α-cristobalite SiO2(101) with 4.9 OCH3 per nm², recoil ejection of O(CH3) from the surface, 7.224 eV of recoil energy imparted along the outward normal to the entire O(CH3) moiety, attached via 1 O–Si bond with its O lying 1.83 Å beneath the topmost atom, 1.63 nm² simulation cell, 0 K, single run by r2SCAN molecular dynamics => normal component of the O(CH3) kinetic energy after 7.94 fs 5.43 eV, normal component of the O(CH3) kinetic energy after 18.71 fs 2.96 eV, normal component of the O(CH3) kinetic energy after 32.19 fs 1.23 eV, normal component of the O(CH3) kinetic energy after 54.69 fs 0.52 eV, normal component of the O(CH3) kinetic energy after 89.19 fs 0.25 eV, normal component of the O(CH3) kinetic energy after 132.69 fs 0.19 eV